Computed values

OFR2 gives Ta3Mo [Fm-3m, no. 225] a near-Fermi-level density of states (DOS, window half-width ≈ 0.4 eV) of 1.097 states/eV per atom.

r2SCAN+SOC gives mercury on the indium site (HgIn) in Ta7In [Cmmm, no. 65] (25% Hg substitution) a near-Fermi-level density of states (DOS, window half-width ≈ 0.4 eV) of 0.819 states/eV per atom.